Formula & Space group & Case & Theory & Remark & Result \\
\hline
the reaction Ir(MeCp)(chd)* + O* → Ir(MeCp)* + cyclo[CH(O)CHCH2CH2CHCH]* on Ir(100) & - & chd: 1,3-cyclohexadiene & harmonic transition-state theory on r2SCAN+rVV10//rev-vdW-DF2 & the same calculation in rev-vdW-DF2 missed its lab check on barriers; the path may rise further; the barrier may be far too high, as the path may not begin at the reactant's lowest pose; only an estimate, as no saddle converged & log10 of the reverse rate coefficient in s⁻¹ per surface site at 300 °C, for unit coverages of the reacting species -7.6 \\
amorphous oxide of In and Ga in the atomic ratio 1:1 & - & O atom (bonded to 2 In and 1 Ga; 3.93 Å from the defect) at an O vacancy holding two H (charge +2; as one H on metal and a hydroxyl; the missing O was bonded to 3 Ga; nearest metals Ga at 1.9 Å, Ga at 2.0 Å, Ga at 2.4 Å, In at 3.3 Å and Ga at 3.3 Å) & r²SCAN & such values missed their lab check; a learned potential made the glass & nuclear quadrupole coupling constant C_Q of ¹⁷O 5.88 MHz; quadrupole asymmetry parameter η 0.40 \\
ZrSiO$_{4}$ & I4$_{1}$/amd, No. 141 & vacancy-vacancy pair (VO–VO), charge -3, spin 1/2, about C1 symmetry, nucleus: O with 1 Si at 1.62 Å and 2 Zr at 2.11 to 2.28 Å, 2.28 Å from the atom with the most spin & DD-PBE0 on HSE06 geometries & - & ¹⁷O isotropic hyperfine coupling constant -5.10 MHz; ¹⁷O anisotropic hfi parameter (A∥ − a)/2 -3.83 MHz; C$_{Q}$(¹⁷O) -3.16 MHz; N↑ − N↓ in the atom's Voronoi cell 0.040 electrons \\
Si-Si bond cleavage in Si(SiH$_{3}$)F$_{2}$-SiH$_{3}$ (a cluster model of silicon) by F⁻ in aqueous solution & - & 1 further explicit water, etchant at 1 mol/L, associative path & PBE0-D3(BJ)/SMD//B3LYP-D4 & this method missed its lab check; no saddle was found, so a constrained structure stands in for it; in ωB97M-V/SMD it lies below a neighboring minimum, so is no barrier from that side; with so few waters the separated reactants lie too high, so the etchant seems too reactive & free energy of the Si–F bond-forming transition state TS1 relative to the isolated reactants at 25 °C 29.2 kJ/mol; free energy of the Si–Si cleavage transition state TS2 at 25 °C relative to the reactants at infinite separation 11.5 kJ/mol \\
amorphous oxide with a metal composition of In:Ga:Zn = 1:3:2 & - & O atom (bonded to 2 Ga and 2 Zn; 2.84 Å from the defect) at an O vacancy holding two H (charge 0; as two H on metals; the missing O was bonded to 2 Ga and 2 Zn; nearest metals Zn at 1.9 Å, Ga at 2.0 Å, Ga at 2.1 Å, Zn at 2.4 Å and Zn at 3.4 Å) & r²SCAN & not checked against measurements; a learned potential made the glass; with the core hole its sign may differ & ΔE$_{B}$(O 1s, initial state) with respect to the pristine-film O average 0.49 eV; O 1s binding energy shift without final-state effects, relative to the same atom in the absence of the defect 0.08 eV \\
surface-fluorinated bixbyite In$_{2}$O$_{3}$(111), 3.4 bridging F nm⁻² & - & recoil ejection of O from the surface, kick along the outward normal to the O atom, which has 3 O-In bonds to the surface and lies 0.63 Å below the highest atom, 1.78 nm² cell at 0 K & HSE06 on r2SCAN geometries & not checked against measurements & energy to remove a neutral O atom to infinity without relaxation 6.05 eV \\
the reaction Ti(N(CH3)2)3(Cp)* → Ti(N(CH3)2)3* + (Cp)* on Si-terminated C54-TiSi2(111) precovered with 13.2 H per nm² & - & 1.82 nm² cell & rev-vdW-DF2 & this method missed its lab check on clean surfaces' barriers; the surface itself rearranges; counts from the reactant's rearranged layer; the top may be too high, as its layer is in a higher form than the reactant's; the search may have missed a lower arrangement of the layer; may include a further rebuilding of the surface; it binds differently on the clean surface & change in apparent activation energy relative to the clean surface, both measured from the gas phase 0.89 eV \\
amorphous oxide with a metal composition of In:Ga:Zn = 1:4:1 & - & O atom (neighbours Ga at 1.89 Å (which has 4 O), Ga at 1.90 Å (5 O), In at 2.18 Å (6 O)), defect-free, quenched sample 1, 1 eV broadening, energy scale calibrated to ZnO's measured peak & LAK with a full core hole on r2SCAN geometries & not checked against measurements; a learned potential made the glass & X-ray absorption cross-section σ at O K-edge peak 1 of 3 1.33 Mb; O K-edge absorption cross section at the 2nd of 3 peaks 0.81 Mb; O K-edge XANES peak cross-section (peak 3 of 3) 0.81 Mb \\
Ni$_{3}$Si & Pm$\bar{3}$m, No. 221 & Fe diffusing by the vacancy mechanism, on Ni's site, paired with a vacancy of Ni, rich limits set by the pure elements or spontaneous vacancies, ignoring other compounds & PBEsol on r2SCAN geometries & the same calculation in r2SCAN missed its lab check; an upper bound; diffusion in real samples may be far faster & Q with thermal equilibrium vacancies (Ni-rich limit) 2.79 eV; Q with thermal equilibrium vacancies (Si-rich limit) 2.09 eV \\
Si$_{3}$N$_{4}$/Al$_{0.25}$Ga$_{0.75}$N stack with interfaces on the polar Al$_{0.25}$Ga$_{0.75}$N faces & - & Al atom (bonded to 3 N at 1.85 to 1.89 Å; 2.0 Å from the defect's centre; 5.8 Å into the Al0.25Ga0.75N from the interface at the metal face (0001) of Al0.25Ga0.75N) at an N vacancy (charge +1; 5.8 Å into the Al0.25Ga0.75N from the interface at the N face (000-1) of Al0.25Ga0.75N) in a stack & HSE06 ΔSCF & atoms' shifts narrowly missed their lab check; one small model of the interface; the frozen core made Al's shifts 12% off in test molecules & ΔBE(Al 2p) vs. the interior average of defect-free Al$_{0.25}$Ga$_{0.75}$N 0.62 eV \\
shorted metal-ferroelectric-metal structure of Pca2_1 Hf$_{0.5}$Zr$_{0.5}$O$_{2}$(001) with O-terminated RuO$_{2}$(100) as top and bottom electrodes & - & 8 cation planes thick, ordered alloy, rutile RuO2 strained to fit the film, abrupt single-domain model, polarization counted from cubic fluorite, with 1/2 O added and 1/2 H added for each outermost cation at its top interface & r2SCAN+rVV10 & not checked against measurements; sensitive to spin & Φ$_{Bn}$(P↑) − Φ$_{Bn}$(P↓), averaged over both interfaces 0.77 eV \\
monoclinic HfO2 & P21/c & W on Hf's site next to Y on Hf's site, charge 0, spin 1/2, about C1 symmetry, nucleus: O with 1 W at 1.93 Å and 2 Hf at 2.16 to 2.17 Å, 1.93 Å from the atom with the most spin & r2SCAN on HSE06 geometries & in a test radical the isotropic part was over 25% off the all-electron value & ¹⁷O isotropic hyperfine coupling constant -0.01 MHz; ¹⁷O anisotropic hfi parameter (A∥ − a)/2 -5.34 MHz \\